First-principles data

According to LAK on r²SCAN geometries, a Ga atom (bonded to 5 O at 1.88 to 1.99 Å) in glassy InGaZnO₄ (defect-free, melt-quenched sample 2) (remark: such values missed their lab check; a learned potential made the glass) has a quadrupole coupling C_Q of ⁷¹Ga of 28.4 MHz.